Simulation summary

1. BeSi3O7 (Aem2), hydrogen interstitial: the study of a defect (r2SCAN, against HSE06's band edges) defect's formation energy in mid-gap, under the growth that favours it 1.67 eV
2. AgNbO3 (silver niobium oxide) (R-3): r2SCAN+rVV10 shear modulus 21 GPa, Young's modulus 59 GPa